monoclinic hafnium oxide, H_i-Sc_Hf, charge -1, spin 1/2, about C1 symmetry, nucleus: Hf with 7 O at 2.08 to 2.24 Å, 3.34 Å from the atom with the most spin by r²SCAN on HSE06 geometries (remark: this charge is never the stable one) → net spin on the atom (in its Voronoi cell) 0.110 electrons
Si3H8(a) → SiH3SiH2SiH2(a) + H(a) on Si-terminated t-WSi2(112) predosed to a coverage of 6.4 Br atoms/nm², 1.24 nm² cell by RPBE//rev-vdW-DF2 (remark: the layer has a lower arrangement that the search missed; the surface itself rearranges; the layer rearranges into a higher form than its reference, and a lower one may exist; the saddle is mainly another motion than the bond's breaking; it binds differently on the clean surface) → energy of the transition state less that on the clean surface, both relative to the gas 1.62 eV